Calculated properties

Mg3Cd3Se5Te (P3m1), P_Se center (site 5 of 5), 1 in 20; GGA-PBEsol; ΔE_sub: 2.7 eV